Computed values

When NiO (space group #166) is calculated with HSE, the largest spin moment on one atom is 1.644 μB. Measurements on NiO (R-3m) find an ordered moment of 2 μB (rhombohedral, for Ni, neutron diffraction).